Simulation summary

r²SCAN gives fcc lanthanum metal a G of 11 GPa and a Young's modulus E of 28 GPa. Measurements on La (A3 (hexagonal), P63/mmc) find a shear modulus of 14.91 GPa. Measurements on La (dhcp, P63/mmc) find a Young's modulus of 38 GPa.

r²SCAN predicts that MgAlO(BO3) (space group Ccc2) has a volumetric mass density of 2.70 g cm⁻³, a decomposition energy (negative if stable) of 93 meV/atom and an energy of cohesion of 6.20 eV/atom. In the lab, MgAlO(BO3) (sinhalite, Pnma) shows a density of 3.48 g/cm³ (specific gravity).

HSE06 predicts that neodymium aluminium borate (space group R32, #155) (remark: 4f levels left out) has a theoretical direct band gap of 7.25 eV and a theoretical band gap in the presence of spin-orbit coupling of 7.14 eV.

r²SCAN gives a (001) slab of scheelite-type lutetium vanadate (space group I4₁/a, #88) a surface energy per unit area of 0.9 J/m².

DD-r2SCANH predicts that B4 magnesium sulphide has an offset of the lowest direct gap above the band gap computed with DD-r²SCANH of 0.00 eV.

HSE06 gives cubic lanthanum(III) oxide a theoretical electronic band gap of 4.9 eV. Measurements on La2O3 (C-form, Ia-3) find an optical gap of 5.6 eV (film, onset of strong absorption, UV absorption edge).

r2SCAN+rVV10 gives Ge₄TeS₃ (space group P1̄, #2) a ΔEf of -0.2 eV/atom.

HSE06 predicts that Be₂SnSiP₄ (space group I4̄, #82) has a V/N of 18 Å³/atom.